Computed values

When a S atom occupying a Cl lattice site in a sheet of tungsten dioxydichloride (S doping level: 12.5%) is calculated with DFT (PBEsol), the height between the outermost atoms is 4.573 Å, the mean distance from the doped site to its nearest neighbour is 2.289 Å and the change in area per atom is -1.545 %.
When a (100)-cut slab of Ca3Mg2Al7 (around 14 Å in thickness, indices relative to the ordered structure's axes, outermost Al exchanged for Ga) is calculated with DFT (PBEsol) (remark: doubtful: a label or description may not fit the structure that was computed), the height between the outermost atoms is 12.66 Å and the distance from a replaced site to the nearest atom of the rest of the film is 2.740 Å.
We ran HSE06 hybrid DFT on a neutral Ge-on-As antisite (site 4 of 4) in a sheet of GeAs2 (48-atom cell) and found that its height between the outermost atoms is 6.022 Å, its mean outward shift of the defect site's first shell of neighbours is 0.075 Å and its largest shift of a host atom is 0.094 Å.
When a neutral vacant Se site (next to 2 Mo and 1 V) in a sheet of PtVMoSe6 (periodic cell with 27 atoms) is calculated with DFT (PBEsol), the height between the outermost atoms is 3.680 Å, the mean outward shift of the defect site's first shell of neighbours is 0.090 Å and the largest shift of a host atom is 0.146 Å.
When a Sn atom occupying a Ga lattice site in a sheet of Ni3GaTe2 (Sn doping level: 11.1%) is calculated with r2SCAN meta-GGA, the height between the outermost atoms is 4.984 Å, the mean distance from the doped site to its 3 nearest neighbours is 2.404 Å and the change in area per atom is 1.095 %.
When a 2D form of rhombohedral ZrSeHI (space group R3m) (1-layer slab) is calculated with r2SCAN+D3(BJ), the height between the outermost atoms is 3.820 Å and the lattice constant a is 3.692 Å.
We ran r2SCAN meta-GGA on a neutral vacant Sb site (3-fold site) in a sheet of Sb2AsS2 (periodic cell with 30 atoms) and found that its height between the outermost atoms is 2.613 Å, its mean outward shift of the defect site's first shell of neighbours is -0.007 Å and its largest shift of a host atom is 0.341 Å.
We ran DFT (PBEsol) on neutral Sb on the S site (site 3 of 4) in a sheet of Sb6S4Se2Te3 (periodic cell with 30 atoms) and found that its height between the outermost atoms is 7.190 Å, its mean outward shift of the defect site's first shell of neighbours is -0.044 Å and its largest shift of a host atom is 0.120 Å.
We ran r2SCAN meta-GGA on neutral Hg on the I site in a sheet of HgGaTeI (periodic cell with 36 atoms) and found that its height between the outermost atoms is 5.602 Å, its mean outward shift of the defect site's first shell of neighbours is 0.240 Å and its largest shift of a host atom is 0.263 Å.
When a sheet of ZrSHCl (space group R3m) (1 layer) is calculated with HSE06+D3, the height between the outermost atoms is 3.375 Å and the lattice constant a is 3.488 Å.
We ran r2SCAN meta-GGA on a Bi atom occupying a Sn lattice site in a sheet of HfMoSn2Se8 (substituted fraction x = 1/6) (remark: doubtful: a reported test of magnetic order or of stability may not show what is said of it) and found that its height between the outermost atoms is 3.508 Å.
We ran r2SCAN meta-GGA on neutral Sb on the S site (2-fold site) in a sheet of antimony(III) sulfide (periodic cell with 30 atoms) and found that its height between the outermost atoms is 4.796 Å, its mean outward shift of the defect site's first shell of neighbours is -0.037 Å and its largest shift of a host atom is 0.153 Å.
When a neutral vacant Ga site (site 5 of 8) in a sheet of Ga4Te2SeS (periodic cell with 32 atoms) is calculated with r2SCAN meta-GGA, the height between the outermost atoms is 5.461 Å, the mean outward shift of the defect site's first shell of neighbours is -0.245 Å and the largest shift of a host atom is 1.285 Å.
When a P atom occupying a Se lattice site (3-fold site) in a sheet of PtTa2S2Se4 (P doping level: 12.5%) is calculated with r2SCAN meta-GGA, the height between the outermost atoms is 3.650 Å, the mean distance from the doped site to its 3 nearest neighbours is 2.480 Å and the change in area per atom is -1.224 %.
We ran HSE06 hybrid DFT on a Sr atom occupying a Ca lattice site in a sheet of calcium hydride iodide (Sr doping level: 25%) and found that its height between the outermost atoms is 5.725 Å, its mean distance from the doped site to its 4 nearest neighbours is 2.482 Å and its change in area per atom is 3.192 %.
When a neutral vacant Te site (site 3 of 4) in a sheet of rhenium ditelluride (periodic cell with 36 atoms) is calculated with HSE06 hybrid DFT, the height between the outermost atoms is 4.128 Å, the mean outward shift of the defect site's first shell of neighbours is -0.003 Å and the largest shift of a host atom is 0.185 Å.
When neutral Te on the Se site in a sheet of Te2As2Se (periodic cell with 60 atoms) is calculated with r2SCAN meta-GGA, the height between the outermost atoms is 6.696 Å, the mean outward shift of the defect site's first shell of neighbours is 0.072 Å and the largest shift of a host atom is 0.093 Å.
When neutral Pt on the Hf site in a sheet of HfPtSe2Te2 (periodic cell with 36 atoms) is calculated with r2SCAN meta-GGA, the height between the outermost atoms is 3.377 Å, the mean outward shift of the defect site's first shell of neighbours is -0.095 Å and the largest shift of a host atom is 0.368 Å.
We ran HSE06+D3 on a 2D form of monoclinic HBiSe2O6 (space group Cc) (3-layer-thick film) and found that its height between the outermost atoms is 19.74 Å and its mean spacing of the layers is 7.369 Å.
When a neutral vacant Cl site in a sheet of CaOCl (periodic cell with 24 atoms) is calculated with HSE06 hybrid DFT, the height between the outermost atoms is 5.886 Å, the mean outward shift of the defect site's first shell of neighbours is 0.177 Å and the largest shift of a host atom is 0.443 Å.
When an Al atom occupying a Sn lattice site in a sheet of ZrSnS2Se2 (with 16.7% aluminum and -0.5% equibiaxial strain in the sheet plane) is calculated with DFT (PBEsol), the height between the outermost atoms is 3.220 Å, the mean distance from the doped site to its 6 nearest neighbours is 2.524 Å and the change in area per atom is 0.000 %.
We ran r2SCAN meta-GGA on a neutral Pd-on-Se antisite in a sheet of PdSeO3 (40-atom cell) and found that its height between the outermost atoms is 4.425 Å, its mean outward shift of the defect site's first shell of neighbours is 0.229 Å and its largest shift of a host atom is 0.574 Å.
When a N atom occupying an O lattice site in a sheet of chromium(III) oxide chloride (N doping level: 12.5%) is calculated with r2SCAN meta-GGA, the height between the outermost atoms is 5.054 Å, the mean distance from the doped site to its 4 nearest neighbours is 1.967 Å and the change in area per atom is 0.423 %.
We ran HSE06 hybrid DFT on neutral Se on the S site (site 1 of 9) in a sheet of W2Mo3S9Se (periodic cell with 30 atoms) and found that its height between the outermost atoms is 3.345 Å, its mean outward shift of the defect site's first shell of neighbours is 0.001 Å and its largest shift of a host atom is 0.048 Å.
When a neutral vacant Se site in a sheet of Zr2TiSe6 (periodic cell with 36 atoms) is calculated with r2SCAN meta-GGA, the height between the outermost atoms is 3.321 Å, the mean outward shift of the defect site's first shell of neighbours is 0.414 Å and the largest shift of a host atom is 0.429 Å.
When a neutral vacant Se site (next to 3 Hf) in a sheet of Hf2ZrSe6 (periodic cell with 27 atoms) is calculated with r2SCAN meta-GGA, the height between the outermost atoms is 3.311 Å, the mean outward shift of the defect site's first shell of neighbours is 0.339 Å and the largest shift of a host atom is 0.341 Å.
We ran r2SCAN meta-GGA on a neutral Al vacancy in a sheet of AlGeTe3 (40-atom cell) and found that its height between the outermost atoms is 3.771 Å, its mean outward shift of the defect site's first shell of neighbours is 0.130 Å and its largest shift of a host atom is 0.147 Å.
When a neutral vacant Se site (site 3 of 3) in a sheet of V2Se3 (periodic cell with 30 atoms) is calculated with r2SCAN meta-GGA, the height between the outermost atoms is 4.414 Å, the mean outward shift of the defect site's first shell of neighbours is 0.296 Å and the largest shift of a host atom is 1.040 Å.
We ran r2SCAN meta-GGA on a neutral vacant Te site (next to 3 Zn) in a sheet of SnZnTe2 (periodic cell with 36 atoms) and found that its height between the outermost atoms is 5.405 Å, its mean outward shift of the defect site's first shell of neighbours is 1.138 Å and its largest shift of a host atom is 1.141 Å.
When neutral In on the Se site (site 2 of 3) in a sheet of In8Te2Se3S3 (periodic cell with 32 atoms) is calculated with r2SCAN meta-GGA, the height between the outermost atoms is 6.640 Å, the mean outward shift of the defect site's first shell of neighbours is -0.274 Å and the largest shift of a host atom is 0.534 Å.
We ran r2SCAN meta-GGA on a neutral vacant Ag site in a sheet of Ag2HfCl6 (periodic cell with 36 atoms) and found that its height between the outermost atoms is 2.955 Å, its mean outward shift of the defect site's first shell of neighbours is 0.034 Å and its largest shift of a host atom is 0.147 Å.
We ran r2SCAN meta-GGA on a neutral vacant S site (next to 2 Ta and 1 W) in a sheet of TaWS2Se2 (periodic cell with 36 atoms) and found that its height between the outermost atoms is 3.478 Å, its mean outward shift of the defect site's first shell of neighbours is -0.090 Å and its largest shift of a host atom is 0.192 Å.